Crystal & Space group & Theory & Site moments (Ce) [μB] \\
\hline
Na$_{3}$CeSb$_{2}$S$_{6}$ & C2/m & DFT-r2SCAN & 1.00 \\